Computed values

We ran rev-vdW-DF2 on a 4-atom Ti cluster on Si(111), with one CH3 on each top Si atom (lowest form found, unreacted with the surface) (remark: the same calculation in r2SCAN+rVV10 missed its lab check; a much lower form may have been missed; rests on an intact structure that is metastable against reacting with the surface) and found that its energy per atom relative to the bulk metal is 2.78 eV, its E_bind per atom, free-atom reference (positive = stable) is 2.61 eV and its E_2 + E_2 − EN (adsorbed clusters, N the total number of atoms) is 1.92 eV.
When the clean Ti-terminated TiN(111) surface with an adsorbed Co_6 cluster (lowest-energy structure found, unreacted with the surface) is calculated with PBEsol (remark: the same calculation in r2SCAN+rVV10 missed its lab check; the slab's magnetism may be an artefact), the energy per atom relative to the bulk metal is 0.30 eV, the E_bind per atom, free-atom reference (positive = stable) is 5.52 eV, the E_4 + E_2 − EN (adsorbed clusters, N the total number of atoms) is 1.21 eV and the E_3 + E_3 − EN (adsorbed clusters, N the total number of atoms) is 1.13 eV.